compound  method  remark  Ea (diffusion, incl. any defect formation) [eV]
volume diffusion of Co in fcc Cu  PBEsol  the same calculation in r2SCAN missed its lab check  2.36